First-principles data

Compound  Symmetry  Method  Result
Ra2MnF6  P-3m1  r2SCAN+U  basal-plane hole effective mass 11 m_e
ZnSrTeO5  C2/c  DFT-r2SCAN  mh* (∥ b) 1.9 m_e; hole effective mass along [101] 3.0 m_e; mh* at 4° from [10−1] 4.5 m_e
IrTb2Ba3O9  P-3m1  DFT-r2SCAN  basal-plane hole effective mass 2.8 m_e; c-axis hole mass mh,c 3.7 m_e
C13H14N2O2  P-1  r2SCAN+rVV10  mh* at 18° from [10−1] 4.5 m_e; mh* at 15° from [110] 6.5 m_e; mh* at 28° from [1−11] 11 m_e